DFT results

aminated monoclinic HfO2(001), with 3.8 bridging NH2 and 3.8 bridging OH per nm², surface Hf atom (bonded to 5 O and N, and to Br of the adsorbate; 1.2 Å below the adsorbate-free surface's top heavy atom) beside reacted HBr (split into Br (on Hf) and H (on O)), coverage 0.95 per nm²
functional: HSE06 ΔSCF on r2SCAN+rVV10 geometries
remark: its lab check passed, but had no case like this; the surface is metastable, as it has a lower form; other products may be lower; less sure for a transition metal in a compound
Hf 4f7/2 CLS relative to the substrate component: -0.22 eV